DFT results

Q: What does hybrid DFT (HSE06) give for glassy Si0.55Y0.31Al0.14O1.06N0.48 (remark: a learned potential made the glass)?
A: The calculated energy gap including band tails is 4.536 eV.